Calculated properties

The ligand transfer F* + Al(CH3)3 → CH3* + AlF(CH3)2, which hands CH3 to a top Zr atom (originally bonded to 6 F; already with 1 CH3 in place of as many F) on β-ZrF4 (100) facet (1.54 nm^2 surface supercell) was studied in r²SCAN+rVV10 (remark: not checked against measurements), where its relative energy of the most stable bound configuration found, referenced to the separated reactants equals -1.45 eV.